{"compound": "MnFe3", "space_group": "P4/mmm, No. 123", "system": "(110) slab, 5.9 Å film", "method": "PBEsol", "remark": "doubtful", "mean nearest-neighbour distance [angstrom]": 2.381, "film thickness measured between the outermost atomic centers [angstrom]": 3.948, "shortest nearest-neighbor distance [angstrom]": 2.355}
{"compound": "CaZn", "space_group": "Pm-3m", "method": "OFR2", "N(E) within ~0.2 eV of E_F [states/eV per atom]": 0.661, "⟨v_F⟩ [10⁵ m/s]": 6.574}
{"compound": "CuAuO2", "space_group": "P63/mmc, No. 194", "system": "(10-10) slab, 10.3 Å film", "method": "HISS", "calculated energy band gap [eV]": 0.0}
{"compound": "BSe", "space_group": "Fmm2, No. 42", "system": "two-dimensional structure, 4 layers", "method": "HISS", "calculated minimum direct band gap [eV]": 4.290}